Tl2HgCdInTa3O14 (space group C2/c) was studied in DFT (PBEsol), where its formation energy per atom equals -1.87 eV/atom.
orthorhombic CsCuNd2Se4 (space group Cmcm, #63) was studied in HSE06 hybrid DFT, where its formation energy per atom equals -1.73 eV/atom.
Within r2SCAN+rVV10, monoclinic Se5Te (space group C2, #5) is found to have a formation energy per atom of -0.01 eV/atom.
Within r2SCAN+U, orthorhombic Al3BBeNiO8 (space group Pmc21, #26) is found to have a formation energy per atom of -2.91 eV/atom.
Within r2SCAN+D4, monoclinic Cl4SSc4Se3 (space group P2/c, #13) is found to have a formation energy per atom of -2.23 eV/atom.
Within r2SCAN+rVV10, monoclinic H5NNa2 (space group Cm, #8) is found to have a formation energy per atom of -0.27 eV/atom.
tetragonal BMg2ScTe (space group P4/mmm, #123) was studied in r2SCAN+rVV10, where its formation energy per atom equals -0.41 eV/atom.
LiHCO3 (space group P-1) was studied in r2SCAN+rVV10, where its formation energy per atom equals -1.65 eV/atom.
Within r2SCAN meta-GGA, tetragonal AlC3NaSi2 (space group P42/mmc, #131) is found to have a formation energy per atom of -0.02 eV/atom.
hexagonal C4Sn3Zr6 (space group P63/mmc, #194) was studied in r2SCAN meta-GGA, where its formation energy per atom equals -0.84 eV/atom.
MnRu3 (space group P63/mmc) was studied in r2SCAN meta-GGA, where its formation energy per atom equals -0.03 eV/atom.
Within r2SCAN meta-GGA, Li2CuAl3Ge6N12 (space group Pc) is found to have a formation energy per atom of -0.65 eV/atom.
Within r2SCAN meta-GGA, tetragonal Ge2LaOs2 (space group I4/mmm, #139) is found to have a formation energy per atom of -0.47 eV/atom.
CaLa3Ga4 (space group Pmmn) was studied in DFT (PBEsol), where its formation energy per atom equals -0.56 eV/atom.
Ni3In2Sb (space group P6/mmm) was studied in r2SCAN meta-GGA, where its formation energy per atom equals -0.17 eV/atom.
Within r2SCAN+rVV10, ZnInAl2AsSe4 (space group P1) is found to have a formation energy per atom of -0.81 eV/atom.